Calculated properties

ScTi3Ni8 (space group R3m) | r²SCAN | cell volume per atom 12.5 A^3/atom
Al3Ga3N2P3As (space group Cm) | r²SCAN | cell volume per atom 17.0 A^3/atom